Calculated properties

HSE06 gives Rb₄AmF₁₀ in C2/m a calculated least direct gap of 2.53 eV.

HSE06 gives SrBi₂SnS₆ in R3 a calculated least direct gap of 2.13 eV, a calculated band gap with spin-orbit coupling of 1.31 eV and a calculated least direct gap with spin-orbit coupling of 1.46 eV.

HSE06 gives CsAgHgS2 in Cmme a calculated least direct gap of 2.70 eV, a calculated band gap with spin-orbit coupling of 2.28 eV and a calculated least direct gap with spin-orbit coupling of 2.68 eV.

HSE06 gives flinkite (Mn₃(AsO₄)(OH)₄) a calculated least direct gap of 3.02 eV.

HSE06 predicts that C₂H₂K₂N₈O₅ in Pnna has a calculated least direct gap of 2.50 eV and a calculated band gap with spin-orbit coupling of 2.50 eV.

Measurements on SiC (cubic, F-43m) find a smallest direct gap of 6.0 eV (300 K). r²SCAN predicts that 51R-silicon carbide has a calculated least direct gap of 3.52 eV.

HSE06 predicts that NpNbO₄ in C2/c has a calculated least direct gap of 1.76 eV.

r2SCAN+U predicts that Li₂Tl₂NiF₆ in R3̄m has a calculated least direct gap of 4.50 eV and a calculated band gap with spin-orbit coupling of 4.31 eV.

HSE06 predicts that ordered Sr₀.₅Ca₀.₅HCl in P4mm has a calculated least direct gap of 5.00 eV and a calculated band gap with spin-orbit coupling of 5.00 eV.

HSE06 gives LiMn₂O₂(SO₄)₂ in P1 a calculated least direct gap of 1.65 eV.

HSE06 predicts that CuAlTeSe in Cc has a calculated least direct gap of 2.17 eV, a calculated band gap with spin-orbit coupling of 2.06 eV and a calculated least direct gap with spin-orbit coupling of 2.06 eV.

HSE06 predicts that LuMnF₆ in I4/mmm has a calculated least direct gap of 3.39 eV.

r2SCAN+U predicts that Sr2Y4Cu2Fe2O13 in C2/c has a calculated least direct gap of 1.24 eV.

r²SCAN gives lacunar spinel AlMo₄S₈ in F4̄3m a calculated least direct gap of 0.43 eV.

HSE06 predicts that Ba5Mg2Sb5F in Cmcm has a calculated least direct gap of 0.37 eV, a calculated band gap with spin-orbit coupling of 0.29 eV and a calculated least direct gap with spin-orbit coupling of 0.29 eV.

HSE06 predicts that CaNpO₂(SeO₃)₂ in P1̄ has a calculated least direct gap of 3.14 eV.

HSE06 gives C12H24Ca2N6NiO24 in P-1 a calculated least direct gap of 3.84 eV.

In experiments on Zn3In2O6 (lamellar, wurtzite-type ZnO slabs interspersed with InO3 lamella, R-3m), the band gap is 2.6 eV. HSE06 gives Zn₃In₂O₆ in P1 a calculated least direct gap of 2.43 eV and a calculated band gap with spin-orbit coupling of 2.39 eV.

r2SCAN+U+rVV10 gives Cs2Mn3Br8 in C2/m a calculated least direct gap of 3.74 eV.

HSE06 predicts that Ba₂EuAlO₅ in P2₁ has a calculated least direct gap of 3.57 eV.

HSE06 gives C16H17NO4S2 in P-1 a calculated least direct gap of 3.07 eV and a calculated band gap with spin-orbit coupling of 3.07 eV.

HSE06 gives NaInNpCl₆ in P3̄1c a calculated least direct gap of 2.16 eV.

r²SCAN predicts that Sr2PdTiO6 in Fm-3m has a calculated least direct gap of 1.10 eV.

HSE06 predicts that SnSb₄O₁₂ in I4/mmm has a calculated least direct gap of 2.65 eV, a calculated band gap with spin-orbit coupling of 2.55 eV and a calculated least direct gap with spin-orbit coupling of 2.66 eV.